{"compound": "HfNbC", "space_group": "#31", "method": "DFT (r2SCAN)", "E_surf for the lowest-energy termination of the most easily formed face in the C-rich limit [J m⁻²]": 2.50, "work function of the most stable termination of the lowest-energy surface in the C-rich limit [eV]": 4.04}